We ran rev-vdW-DF2 on r2SCAN+rVV10 geometries on one O2 molecule on suspended graphene with a pore of one removed hexagon (six atoms) (dissociated and chemisorbed) (remark: one such state, which may not be the lowest) and found that its μ_anti,max (PAW sphere) is 0.49 μB and its μ_max (PAW sphere) is 0.49 μB.

We ran r2SCAN+rVV10 on one Br atom on free-standing graphene with a six-atom hole (one ring) (where it lands) and found that its μ_anti,max (PAW sphere) is 0.56 μB and its μ_max (PAW sphere) is 0.56 μB.